rev-vdW-DF2 gives the reaction CH3C(CH2)CH3* → CH3C(CH)CH3* + H* on Al-terminated D023-ZrAl3(110) (remark: not checked against measurements) a ΔE of reaction with adsorbates at infinite separation of 0.06 eV.
r2SCAN meta-GGA predicts that Ti$_2$AlN in P6$_3$/mmc, no. 194 (MAX phase, shear on the (0001) plane in the [2$\bar{1}$$\bar{1}$0] direction, all other stress components relaxed) has a true (Cauchy) shear stress when sheared by 15.4% of 14.5 GPa, a true (Cauchy) shear stress when sheared by 17.5% of 14.1 GPa and a true (Cauchy) shear stress when sheared by 21% of 7.47 GPa.
PBE0-D3(BJ)/SMD//B3LYP-D4 gives the Zn-O bond-breaking reaction between H$_3$PO$_4$ and Zn(OH)(H$_2$O)$_2$-OZn(OH)(H$_2$O)$_2$ in water (model cluster for oxides of In, Ga, Zn or Sn, including IGZO and ITO) (3 additional explicit waters, etchant concentration 1 mol/L, via initial coordination of the entering group to the metal) (remark: this method missed its lab check; the change with temperature is unreliable; the metal has fewer neighbors than in many solids, so may react far more easily than its film; the metal may hold too few waters; ωB97M-V's barriers on metals are below measured ones; forms with a further bridge, which can be much lower, were left out) a log10 of the Eyring rate constant per bond (s⁻¹) at 80 °C and 1 M etchant of 8.5 and a log10 of the Eyring rate constant per bond (s⁻¹) at 160 °C and 1 M etchant of 9.4.
RPBE-D3//r²SCAN+rVV10 predicts that EtOH adsorbed on fluorinated bixbyite In2O3(111), with 10.1 F per nm² (adsorbed without dissociation, 0.56/nm²) (remark: not checked against measurements; one of several forms of this termination; a bond of the surface opens) has an adsorption energy (negative if bound) of -1.15 eV.
RPBE//rev-vdW-DF2 predicts that the step in which adsorbed Ti(CH3)Cl3 and adsorbed AlCl3 react to give adsorbed Ti(CH3)Cl2 and adsorbed AlCl4 on Al-terminated Al3Ti(110) (remark: this method puts whole depositions too far uphill) has a ΔE of reaction with adsorbates at infinite separation of 0.72 eV.
harmonic transition-state theory on rev-vdW-DF2 gives the reaction Ir(hfac)(CO)2* → Ir(hfac)(CO)* + CO* on Ir(111) precovered with 4.3 C2H5 per nm² (1.61 nm² cell, hfac: hexafluoroacetylacetonate) (remark: this method missed its lab check on clean surfaces' barriers; may be too fast, as any rise to the separated fragments isn't counted) a log10(k$_f$/s⁻¹) at 200 °C of 9.9, a log10(k$_f$/s⁻¹) at 300 °C of 10.5 and a log10(k$_f$/s⁻¹) at 400 °C of 10.8.
binary-encounter-Bethe (BEB) theory on G0W0 levels//ωB97X-D3(BJ) gives gaseous BCl2(OPh) (name: dichloro(phenoxy)borane) (remark: not checked against measurements) an electron energy at the ionization cross section maximum of 74 eV.
r²SCAN with HSE06 band edges gives the Cu interstitial in distorted-rutile niobium dioxide in I4$_1$/a, no. 88 (at the chemical-potential limit giving the lowest formation energy, Δμ(Cu) = 0 eV (elemental reference)) (remark: a lower state may be missing; not checked against measurements) a formation energy (charge +3, Fermi level at VBM) of 0.15 eV.
LAK on r²SCAN geometries predicts that an O atom (bonded to 3 Ga; 2.82 Å from the defect) at interstitial H (charge -1; as a hydroxyl; nearest metals Ga at 2.4 Å, Ga at 2.5 Å, Ga at 2.6 Å, Ga at 2.6 Å and Ga at 2.9 Å) in a-Ga$_2$O$_3$ (remark: such values missed their lab check; a learned potential made the glass; metals trap two of the electrons; includes a lasting rearrangement of the glass) has a ¹⁷O C_Q of 4.95 MHz.
harmonic transition-state theory on optB88-vdW//rev-vdW-DF2 gives N$_2$H$_4$* → NH$_2$NH* + H* on Cp-precovered Ru(10$\bar{1}$5) (1.8 Cp/nm²) (cell cross-section 1.69 nm^2) (remark: the same calculation in rev-vdW-DF2 missed its lab check on clean surfaces' barriers) a log10(k$_f$/s⁻¹) at 200 °C of 8.6, a log10(k$_f$/s⁻¹) at 300 °C of 9.4, a log10(k$_f$/s⁻¹) at 400 °C of 10.0 and a log10 k$_b$ (s⁻¹ per site, unit coverages) at 300 °C of 3.8.
r²SCAN+rVV10 in VASP gives one Al adatom on Al(111) with substitutional W at x = 0.25 in the first atomic layer (remark: not checked against measurements; the added element's arrangement is assumed) a hopping barrier along the easiest diffusion direction of 0.672 eV.
r²SCAN+rVV10 gives Pca2_1 Hf$_{0.5}$Zr$_{0.5}$O$_2$:Si with 3.12% Si on the cation sublattice and 3.12% uncompensated O vacancies on the O sublattice (zero stress, one Zr$_{16}$Hf$_{15}$SiO$_{62}$ SQS supercell, coherent switching, oxygen moving across the cation planes, Pbcm pathway) (remark: this method missed its lab check; real films switch at far lower fields) an intrinsic coercive field from the maximum slope of the switching path, forward of 16.3 MV/cm and an intrinsic coercive field from max. dE/dP along the path, backward switching of 12.2 MV/cm.